Calculated properties

Stillinger-Weber (force field) predicts that Hg2ZnS2Se [P3m1] (-3% uniaxial strain along [1-100]) (remark: without LO-TO splitting) has a highest phonon wavenumber at q = 0 (without LO–TO splitting) of 427 cm-1.
DFT-PBEsol predicts that TiGeSi2N4O2 [P1] (-1.2% uniaxial strain along [010]) has an energy difference ΔE with respect to the unstrained lattice of 1.012 meV/atom and a uniaxial tensile stress (negative in compression) of -1.893 GPa.
AM05 gives LiPbTiH6 [P42/mmc] (remark: doubtful: it includes the strain energy of another functional's geometry) a ΔE_f of 0.13 eV atom⁻¹.
rVV10 predicts that ZnSnS2 [P4/nmm] (at 2 GPa) has a density of states within about 0.2 eV of the Fermi energy of 0.254 states/eV per atom.